r2SCAN on r2SCAN+rVV10 geometries run on clean Mo(110), surface Mo atom (bonded to 10 Mo, and to P of the adsorbate; 0.1 Å above the adsorbate-free surface's top heavy atom) beside reacted PH3 (split into P (on Mo) and 3 × H (on Mo)), coverage 0.89 × 10¹⁴ cm⁻² (remark: other products may be lower) finished: initial-state Bader charge of Mo (no core hole) = 0.14 e, Bader charge of Mo with the core hole (hole charge included) = -0.29 e